Y$_4$CuTe$_3$ in R$\bar{3}$m, #166 | hybrid DFT (HSE06) | magnetic moment: 0.0 μB per atom
Hf2NiGe in P21/m | DFT (r2SCAN) | shear modulus G: 78 GPa | Young modulus: 201 GPa
La$_9$Pb$_3$C$_2$ in P$\bar{3}$m1, #164 | DFT (r2SCAN) (remark: the magnetic order is undecided) | maximum local magnetic moment: 0.07 μ_B | magnetic polarization J: 0.05 T | absolute value of the spin polarization at E$_F$: 1 %
Hf$_3$PdC in Cmcm, #63, temperature: 300, mass of: C, mass: 100.0 | Boltzmann equation in r2SCAN, with C's mass set to 100 (remark: without scattering by electrons; metallic, and in good metals electrons carry most of the heat; the lattice part leaves out scattering by electrons, so may be too high) | directionally averaged κ$_L$ at 300 K from the r2SCAN phonon BTE with one element's mass altered: 7.25 W m-1 K-1 | largest eigenvalue of κ$_{lat}$ (r2SCAN, phonon BTE, T = 300 K, one element's mass altered): 10.01 W m-1 K-1 | κ$_{lat}$ along the lowest-conductivity axis (T = 300 K, BTE, r²SCAN, mass of one atomic species changed): 4.32 W m-1 K-1 | lattice thermal conductivity anisotropy κ$_{max}$/κ$_{min}$ at 300 K with one element's mass changed (BTE, r2SCAN): 2.32 | r2SCAN BTE isotope-pure κ$_{ph}$ at T = 300 K, averaged over directions, with one element assigned a different mass: 7.41 W m-1 K-1 | κ$_{ph}$,a (300 K, r2SCAN BTE, modified mass for one atomic species): 10.01 W m-1 K-1
(113) Sc$_2$CuGa$_8$ surface in P4/mmm, #123 | DFT (r2SCAN) | E$_{vac}$ − E$_F$: 4.3 eV
Hf$_2$SnN MAX phase | DFT-LDA | shear modulus G: 89 GPa | Young modulus: 228 GPa
BaW$_2$O$_6$ in C2/m, #12 | r2SCANh | calculated electronic band gap: 2.3 eV
BaYCuS$_3$ in Cmcm, #63, gap: HSE06, wavelength: 589, thickness: 500 | r2SCAN with independent particles and HSE06's gap, where absorption reaches 1 per μm (remark: by direct transitions alone, 0.64 eV above the indirect gap) | optical absorption edge taken at α = 1 μm⁻¹: 2.77 eV